r2SCAN predicts that Pd3AuCd4 in No. 123 has a net moment of 0.0 μB/atom. r2SCAN predicts that Li4MnO3 in No. 119 has a net moment of 0.0 μB/atom. r²SCAN+U gives GaMoO3 in R32 a density of 6.57 g/cm³ and an energy above competing phases of 20 meV/atom. r²SCAN+U gives YMn6AlO9 in No. 8 a largest atomic moment of 4.03 μB, a magnetisation of 0.00 T and a lead of parallel spins over the best other order of -144 meV per magnetic atom.